formula & theory & remark & bond dissociation energy at 0 K [eV] \\
\hline
As + CF$_3$ dissociation channel of the isolated As(CF$_3$) molecule & PBE0-D3(BJ)//ωB97X-D3(BJ) & not checked against measurements & 2.29 \\
BH$_2$(PH$_3$) → BH$_2$ + PH$_3$ (gas phase) & CCSD(T)//ωB97X-D3(BJ) & not checked against measurements & 1.46 \\
gas-phase dissociation Ta(OMe)5 → Ta(OMe)4 + OCH3 & PBE0-D3(BJ)//ωB97X-D3(BJ) & not checked against measurements & 4.25 \\
gas-phase dissociation Mo(iPrCp)2H → Mo(iPrCp)2 + H & r2SCAN-D4//ωB97X-D3(BJ) & not checked against measurements & 2.63 \\
the gas-phase dissociation GeH(OMe)3 → Ge(OMe)3 + H & r2SCAN-D4//ωB97X-D3(BJ) & not checked against measurements & 3.27 \\
the gas-phase dissociation TiCp(NH2)2 → TiCp(NH2) + NH2 & PBE0-D3(BJ)//ωB97X-D3(BJ) & not checked against measurements & 3.77 \\
RuF₂ + H channel of gas-phase RuHF₂ dissociation & B2GP-PLYP-D3(BJ)//ωB97X-D3(BJ) & not checked against measurements & 2.22 \\
the gas-phase dissociation IrH2F2 → IrH2F + F & CCSD(T)//ωB97X-D3(BJ) & not checked against measurements & 4.11 \\